First-principles data

| crystal | space group | case | theory | remark | ⁶⁹Ga isotropic hyperfine coupling [MHz] | anisotropic part (A∥ − a_iso)/2 of the ⁶⁹Ga hyperfine interaction [MHz] |
|---|---|---|---|---|---|---|
| wurtzite GaN | P63mc | O on N's site next to interstitial F, charge +1, spin 1/2, about C1 symmetry, nucleus: Ga with 4 N at 1.94 Å, 1.94 Å from the atom with the most spin | HSE06 | this charge is never the stable one; the isotropic part lacks core polarization | -82.1 | -1.96 |